DFT results

Task: estimate the r2SCAN result for PdNb₂ [I4/mmm, tetragonal].
Answer: width of the hyperbolic range of photon energy 0.00 eV, chroma C* 2, lightness L* 82, redness a* 0.00, yellowness b* 2 and least plasma energy over polarisations 4.70 eV

Q: What does HSE06 give for pyrochlore Mn₂Tl₂O₇?
A: The volume is 10.9 Å³/atom.

Q: What does r2SCAN+rVV10 give for stannite-type HgCu₂GeS₄?
A: The static permittivity is 14.9.

Task: estimate the r2SCAN result for TiTaH4 [P4/mmm].
Answer: energy of formation -0.35 eV/atom

Task: estimate the r2SCAN result for Nb₂SrBaO₆ [P4/mmm, tetragonal].
Answer: energy of formation -3.10 eV/atom

Q: What does HSE06 give for MoHg₂O₂F₄ [C2, monoclinic]?
A: The theoretical least direct gap is 3.07 eV.

Q: What does r2SCAN+rVV10 give for bismuth orthophosphate (BiPO₄) [I4₁/a, tetragonal]?
A: The energy of formation is -2.11 eV/atom.
Experiment gives BiPO4 (monoclinic, P21/c) a formation enthalpy of -1173 kJ/mol, or -2.026 eV/atom.

Task: estimate the PBEsol result for YNbCo2Ge2Si2 [Immm].
Answer: volume 15.1 Å³/atom